{"formula": "sinoite (disilicon dinitride oxide)", "case": "aluminum–nitrogen complex (Al(Si)–N(O)), charge 0, spin 1, about C1 symmetry, nucleus: N with 3 Si at 1.70 to 1.74 Å, 2.73 Å from the atom with the most spin", "xc": "PBEsol on HSE06 geometries", "a_iso(¹⁴N) [MHz]": 3.26, "¹⁴N anisotropic hyperfine constant b (A∥ = a + 2b) [MHz]": 2.32, "CQ(¹⁴N) [MHz]": -1.60, "site spin magnetisation (Voronoi-cell integration) [electrons]": 0.085}
{"formula": "wurtzite AlN", "sg": "P63mc", "case": "Na on Al's site, charge +1, spin 3/2, about C3v symmetry, nucleus: N with 3 Al at 1.88 to 1.91 Å and 1 Na at 2.19 Å, with the most spin, mean of 3 alike", "xc": "PBEsol on HSE06 geometries", "a_iso(¹⁴N) [MHz]": 4.16, "¹⁴N anisotropic hyperfine constant b (A∥ = a + 2b) [MHz]": 8.94, "CQ(¹⁴N) [MHz]": 3.82, "site spin magnetisation (Voronoi-cell integration) [electrons]": 0.580}